Computed values

* α-cristobalite SiO2(101) with 4.9 single silanols per nm², band of the Si-O stretch of OH bonded to Si (mixed with the motion of the slab's own bonds; the higher in wavenumber of 2 such; one mode per cell) at the reacting site after the step O-H* + MoOCl4 → O-MoOCl3* + HCl, 1.6 nm² cell: PBEsol (remark: such values missed their lab check in r2SCAN+rVV10; the product may have lower forms) harmonic wavenumber 961 cm-1
* clean Si(001)-(2×1) surface, band of the Si-H stretch of SiH2 bonded to Ge and Si (one mode per cell) at the reacting site after the step Si2H6(g) → Si2H5* + H* (at the two atoms of one dimer (bare Si and bare Ge)), supercell cross-section 2.4 nm²: rev-vdW-DF2 (remark: the product may have lower forms) harmonic wavenumber 2108 cm-1